ordered Al<sub>0.75</sub>In<sub>0.25</sub>N in Cm, monoclinic, -0.75% uniaxial strain along [010] | HSE06@PBE | calculated smallest direct gap 3.465 eV
ordered Si<sub>0.5</sub>Ge<sub>0.5</sub> in P-6m2, hexagonal | HSE06@PBE | calculated smallest direct gap 1.013 eV
FeGa<sub>3</sub> in P4<sub>2</sub>/mnm, tetragonal, +2.4% biaxial strain in the (001) plane, other dimensions held | DFT-LDA | calculated smallest direct gap 0.700 eV
ordered W<sub>0.25</sub>Mo<sub>0.75</sub>Te<sub>2</sub> in Pmm2, orthorhombic, +0.8% biaxial strain in the (010) plane | rev-vdW-DF2 | calculated smallest direct gap 0.848 eV
ordered Ba<sub>0.5</sub>Ca<sub>0.5</sub>TiO<sub>3</sub> in I-42m, tetragonal | WC | calculated smallest direct gap 1.989 eV
tetragonal PbTiO3 in P4mm, -1.5% uniaxial strain along [001] | RPBE | calculated smallest direct gap 2.270 eV
Cd<sub>3</sub>SeTe<sub>2</sub> in P3m1, trigonal | HSE06 hybrid DFT | calculated smallest direct gap 1.294 eV
NaAuC<sub>2</sub>N<sub>2</sub> in R-3, rhombohedral, -1% biaxial strain in the (0001) plane | WC | calculated smallest direct gap 1.287 eV